Simulation summary

AlMgON glass (24 at.% Al, 21.3 at.% Mg, 49.8 at.% O and 4.9 at.% N) | r2SCAN+rVV10 (remark: a learned potential made the glass; this method failed its lab check; its conductivities tend to be low) | Allen-Feldman thermal conductivity at 100 K: 0.611 W/(m K) | Allen-Feldman thermal conductivity at 150 K: 0.945 W/(m K) | Allen-Feldman thermal conductivity at 200 K: 1.19 W/(m K) | Allen-Feldman thermal conductivity at 250 K: 1.35 W/(m K) | Allen-Feldman thermal conductivity at 400 K: 1.62 W/(m K) | Allen-Feldman thermal conductivity at 500 K: 1.70 W/(m K)
zinc silicon tungsten tin oxide glass (Zn₀.₃₅Si₀.₃W₀.₂Sn₀.₁₅O₁.₈₅) | r2SCAN+rVV10 (remark: a learned potential made the glass) | c_v (harmonic, 100 K): 0.196 J/(g K) | c_v (harmonic, 150 K): 0.279 J/(g K) | c_v (harmonic, 200 K): 0.343 J/(g K) | c_v (harmonic, 250 K): 0.394 J/(g K) | c_v (harmonic, 300 K): 0.433 J/(g K) | c_v (harmonic, 400 K): 0.489 J/(g K)
amorphous Si95P5 oxide | r2SCAN+rVV10 (remark: a learned potential made the glass) | gravimetric density: 2.238 g cm⁻³ | elastic modulus: 61.748 GPa | cation coordination number (mean): 3.995 | average nearest-neighbor bond length: 1.619 angstrom | formation energy E_f: -2.909 eV atom⁻¹
Al-doped In₂O₃ glass (5 cation % Al) | r2SCAN+rVV10 (remark: a learned potential made the glass; this method failed its lab check; its conductivities tend to be low) | Allen-Feldman thermal conductivity at 600 K: 0.879 W/(m K)
amorphous Ge32Te68 | r2SCAN+rVV10 (remark: a learned potential made the glass; this method failed its lab check; its conductivities tend to be low) | Allen-Feldman thermal conductivity at 100 K: 0.130 W/(m K) | Allen-Feldman thermal conductivity at 150 K: 0.135 W/(m K) | Allen-Feldman thermal conductivity at 200 K: 0.137 W/(m K) | Allen-Feldman thermal conductivity at 250 K: 0.138 W/(m K) | Allen-Feldman thermal conductivity at 400 K: 0.139 W/(m K) | Allen-Feldman thermal conductivity at 500 K: 0.139 W/(m K)
Al₂HfO₅ glass, point defect Zr_Hf, mean over sites | HSE06 (remark: this method missed its lab check; a learned potential made the glass; only 3 of 6 sites gave a value) | unrelaxed charge transition level from E_VBM, +1 → 0 in the +1 geometry: 2.45 eV | E_CBM − ε_vert(+1→0): 3.19 eV
Mo-Nb-Ni glass (32 at.% Nb and 18 at.% Ni, balance Mo) | r2SCAN (remark: a learned potential made the glass; some cells are partly ordered; this method failed its lab check) | κ_total(100 K): 2.80 W/(m K) | κ_total(150 K): 3.98 W/(m K) | κ_total(200 K): 5.08 W/(m K) | κ_total(250 K): 6.16 W/(m K) | κ_total(400 K): 9.40 W/(m K) | κ_total(500 K): 11.6 W/(m K)
silicon sodium phosphorus oxide glass (Si₀.₆₄Na₀.₂₇P₀.₀₉O₁.₆₄) | r2SCAN with HSE06's shift (remark: a learned potential made the glass) | computed Tauc gap: 6.449 eV | refractive index n at λ = 633 nm: 1.481